Simulation summary

When RuAl (R-3m) is calculated with PET-OMAD-S (machine-learned potential), the polycrystalline longitudinal elastic wave velocity vl is 6.453 km s⁻¹, the aggregate shear-wave velocity VS is 3.499 km s⁻¹ and the Debye temperature from elastic constants is 492.4 K.